| formula | space group | case | method | calculated Eg [eV] |
|---|---|---|---|---|
| Br3CsPb | R-3c, no. 167 | +3% equibiaxial strain in (0001), other strain components zero | r2SCAN | 2.37 |
| CHf4N3 | Pm-3m, no. 221 | - | PBEsol | 0.00 |